Calculated properties

Within r2SCAN, a Hf3As2(201) slab in Pnma is found to have a γ_surf of 1.68 J m⁻².